tin magnesium oxide Sn5Mg3O8 (space group P4mm, no. 99)
functional: rev-vdW-DF2
CBM effective mass: 0.60 m_0

wurtzite AlN (space group P63mc)
functional: DFT-HSE06
calculated smallest direct gap: 5.343 eV
experiment: band gap 6.2 eV (wurtzite, 300 K, direct)

manganese niobium oxide MnNbO4 (space group Cmmm, no. 65)
functional: DFT (LDA)
remark: not the ground state; doubtful
formation energy from the elements: -2.70 eV/atom

gallium scandium aluminum oxide Ga2ScAlO6 (space group R3, no. 146)
functional: DFT-PBE
cell volume per atom: 10.2 A^3/atom

Pt6TeSe5 (space group R32)
functional: DFT-PBE
cell volume per atom: 19.9 A^3/atom

RbPb2I5 (space group I4/mcm), +2.25% biaxial strain in the (110) plane
functional: PBE+D3(BJ)
total energy per atom referenced to zero strain: 3.955 meV atom⁻¹
average in-plane stress (tensile positive): 0.713 GPa

intermetallic RhNi2Ag (space group P3m1, no. 156)
functional: AM05
formation energy from the elements: 0.23 eV/atom

tausonite (STO), (001) biaxial strain, ε = -1%
functional: DFT-PBE
total energy per atom referenced to zero strain: 2.960 meV atom⁻¹
average in-plane stress (tensile positive): -3.683 GPa

Rb4GaNbF12 (space group P-3m1)
functional: DFT-r2SCAN
remark: doubtful: the result may have an error that comes from the set-up or the analysis
hole effective mass (harmonic mean over directions): 7.086 m_0

In2SeS (space group P-6m2)
functional: PBE0@PBE
calculated smallest direct gap: 1.933 eV

indium gallium aluminum arsenide InGa2AlAs4 (space group Cm, no. 8), uniaxially strained by +1.5% along [001]
functional: GW (G₀W₀@PBE)
calculated VBM–CBM gap: 1.35 eV

monoclinic CoGe (space group C2/m), +3% biaxial strain in the (001) plane
functional: DFT-PBE
maximum distance from Ge to its first-shell neighbors: 2.620 Å
out-of-plane strain ε⊥ for the (001) orientation: -1.770 %